Calculated properties

With DFT-PBEsol, we obtain for orthorhombic Nb₅Ti in Cmmm, No. 65 (at 2.5 GPa) an electronic density of states near the Fermi level (within about 0.2 eV) of 1.528 states/eV per atom.

Calculations on Zr5Ru3 in P4/mmm with DFT-HSE06 yield an electronic density of states near the Fermi level (within about 0.2 eV) of 0.528 states/eV per atom.

With DFT-PBEsol, we obtain for Ti4InC2P in P-6m2 an electronic density of states near the Fermi level (within about 0.2 eV) of 0.506 states/eV per atom, an isotropic shear modulus μ (Hill approximation) of 108.8 GPa, an E_VRH of 265.9 GPa, an elastic stiffness c11 of 297.1 GPa, an elastic stiffness c12 of 88.50 GPa and an elastic stiffness c13 of 91.65 GPa.

With DFT-r2SCAN, we obtain for monoclinic Al₅Ta in Cm, No. 8 an electronic density of states near the Fermi level (within about 0.2 eV) of 0.340 states/eV per atom, a Drude ħω_p (rms average over x, y and z) of 5.905 eV and a mean ρ0 × λ over crystal directions of 11.91 10⁻¹⁶ Ω m².

Calculations on tetragonal Ni₂Nb₃ in I4/mmm, No. 139 with DFT-PBEsol yield an electronic density of states near the Fermi level (within about 0.2 eV) of 0.949 states/eV per atom, an isotropic shear modulus μ (Hill approximation) of 53.11 GPa, an E_VRH of 146.2 GPa, an elastic stiffness c11 of 242.9 GPa, an elastic stiffness c12 of 203.0 GPa and an elastic stiffness c13 of 148.9 GPa.

Calculations on B1 zirconium nitride with DFT-r2SCAN yield an electronic density of states near the Fermi level (within about 0.2 eV) of 0.323 states/eV per atom and an average Fermi velocity of 10.47 10⁵ m/s.

Calculations on trigonal TiWSi₃C₅ in P3m1, No. 156 with PBEsol+SOC (remark: doubtful: the cell's symmetry or starting geometry may have kept it from a lower structure) yield an electronic density of states near the Fermi level (within about 0.2 eV) of 0.318 states/eV per atom.

With DFT-PBEsol, we obtain for rhombohedral Al₂Ru₅ in R3̄m, No. 166 (on the lattice of Fe5Al2) an electronic density of states near the Fermi level (within about 0.2 eV) of 0.945 states/eV per atom, an electron spin polarization in an energy window around EF of 7.55 % and a maximum atom-resolved spin moment of 0.725 Bohr magnetons.

With r²SCAN+rVV10, we obtain for rhombohedral AgB in R3̄m, No. 166 an electronic density of states near the Fermi level (within about 0.2 eV) of 0.250 states/eV per atom, a Drude ħω_p (rms average over x, y and z) of 7.270 eV, an intraband plasma energy for polarisation parallel to the basal plane of 7.744 eV, an ωp ∥ c of 6.215 eV, a mean ρ0 × λ over crystal directions of 9.553 10⁻¹⁶ Ω m² and a resistivity–mean free path product in the basal plane of 7.891 10⁻¹⁶ Ω m².

Calculations on orthorhombic Al₄Ni₂IrCu in Pmm2, No. 25 with DFT-HSE06 (remark: doubtful: the k-mesh, or the interpolation on it, may be too coarse) yield an electronic density of states near the Fermi level (within about 0.2 eV) of 0.228 states/eV per atom.

Calculations on rhombohedral CuLaO₃ in R3̄c, No. 167 (+2.4% uniaxial strain along [0001], other dimensions held) with AM05 yield an electronic density of states near the Fermi level (within about 0.2 eV) of 0.284 states/eV per atom.

Calculations on tetragonal AuScLaSi₂ in I4̄m2, No. 119 with DFT-r2SCAN yield an electronic density of states near the Fermi level (within about 0.2 eV) of 0.489 states/eV per atom, a Drude ħω_p (rms average over x, y and z) of 2.777 eV, an intraband plasma energy for polarisation parallel to the basal plane of 2.325 eV, an ωp ∥ c of 3.510 eV, a mean ρ0 × λ over crystal directions of 23.57 10⁻¹⁶ Ω m² and a resistivity–mean free path product in the basal plane of 32.57 10⁻¹⁶ Ω m².

With BLYP, we obtain for cubic Ni₂Y in Fd3̄m, No. 227 an electronic density of states near the Fermi level (within about 0.2 eV) of 0.569 states/eV per atom.

With DFT-PBEsol, we obtain for MgCd2SnO4 in R3m (on the lattice of MgCd2ZnO4) an electronic density of states near the Fermi level (within about 0.2 eV) of 0.164 states/eV per atom.

Calculations on rhombohedral GaSrB₂O₆ in R3̄, No. 148 (-1% biaxial strain in the (0001) plane) with optB88-vdW yield an electronic density of states near the Fermi level (within about 0.2 eV) of 0.688 states/eV per atom.

Calculations on cubic PtCuY₂ in Fm3̄m, No. 225 with N12-SX yield an electronic density of states near the Fermi level (within about 0.2 eV) of 0.449 states/eV per atom and an average Fermi velocity of 7.773 10⁵ m/s.

With DFT-r2SCAN, we obtain for tetragonal Mo₂LuSi₂ in I4/mmm, No. 139 an electronic density of states near the Fermi level (within about 0.2 eV) of 0.776 states/eV per atom.

With r²SCAN-L, we obtain for tetragonal CuAg₂Mo in I4/mmm, No. 139 an electronic density of states near the Fermi level (within about 0.2 eV) of 1.135 states/eV per atom and an average Fermi velocity of 2.118 10⁵ m/s.

With DFT-HSE06, we obtain for CoNiAl2 in P4/mmm an electronic density of states near the Fermi level (within about 0.2 eV) of 0.182 states/eV per atom, an electron spin polarization in an energy window around EF of 18.15 % and a maximum atom-resolved spin moment of 1.427 Bohr magnetons.

With DFT-r2SCAN, we obtain for tetragonal Nb₂Ti₂C₃ in I4/mmm, No. 139 (on the lattice of Ti2W2C3) an electronic density of states near the Fermi level (within about 0.2 eV) of 0.527 states/eV per atom.

With vdW-DF2, we obtain for TaVGe in P4/nmm an electronic density of states near the Fermi level (within about 0.2 eV) of 0.598 states/eV per atom.

Calculations on cubic Co₃HfB in Pm3̄m, No. 221 with MS2 yield an electronic density of states near the Fermi level (within about 0.2 eV) of 0.323 states/eV per atom.

With DFT-PBEsol, we obtain for MgAu3B in Amm2 (on the lattice of MgRh3B) an electronic density of states near the Fermi level (within about 0.2 eV) of 0.443 states/eV per atom, a Drude ħω_p (rms average over x, y and z) of 6.668 eV and a mean ρ0 × λ over crystal directions of 8.910 10⁻¹⁶ Ω m².

With HISS, we obtain for trigonal Sc₂LaNO₂ in P3̄m1, No. 164 an electronic density of states near the Fermi level (within about 0.2 eV) of 0.119 states/eV per atom.